{"formula": "interstitial carbon near the interfaces of SiO2 with the two polar faces of 4H-SiC (model 3)", "case": "a-SiO2/4H-SiC(000-1) C-face, interface 2, 5.0 Å into the a-SiO2, q = +2: 1 O + 1 Si neighbours, q = -2: 1 O + 2 Si neighbours", "xc": "DFT-r2SCAN", "remark": "one site in one model; shallow levels aren't counted; includes a wider rearrangement of the stack", "thermodynamically stable charge state over the entire 4H-SiC band gap [e]": 0.00}